First-principles data

| formula | space group | case | method | result |
|---|---|---|---|---|
| cubic Rb$_2$KScF$_6$ | - | - | r2SCAN | bulk modulus B 39 GPa |
| NiIrO$_4$ | P2/c, #13 | - | r2SCAN | shear modulus 97 GPa; Young modulus 244 GPa |
| Ag3PSe4 | Pmn21 | - | G₀W₀@r2SCAN | calculated smallest vertical QP gap minus fundamental QP gap (G₀W₀ without e–h interaction) 0.20 eV |
| LiCdCl$_3$ | C2/m, #12 | - | the RPA on the rivals' mixture (on r2SCAN's orbitals) | energy relative to the competing phase assemblage in the random-phase approximation 28 meV per atom |
| Sr$_4$Nb$_5$O$_{15}$(100) | C2/m, #12 | - | r2SCAN | workfunction 2.90 eV |
| V6W3Mo | P21/m | - | PBEsol | bulk modulus B 244 GPa |
| wurtzite-stannite Cu2CdGeS4 | Pmn21 | - | r2SCAN | total magnetic moment per atom 0.00 μB/atom |
| Ca2H3Br | P-3m1 | (10-11) surface | r2SCAN | surface energy per unit area 0.41 J/m2 |
| Mg$_4$TeSe$_2$S | P$\bar{4}$m2, #115 | - | AFQMC on cohesion (against r2SCAN) | AFQMC correction to the cohesive energy 0.00 eV per atom |
| PaCF | C2/m, #12 | - | r2SCAN | maximum on-site magnetic moment 0.43 μ_B; saturation magnetisation μ_0M_s 0.00 T; energy gain of the FM state over the most stable alternative spin configuration -31 meV per magnetic atom |
| Sc4AsS3 | I4/mmm | - | r2SCAN | bulk modulus B 101 GPa |
| GaSiO3 | P1 | - | r2SCAN | shear modulus 24 GPa; Young modulus 59 GPa |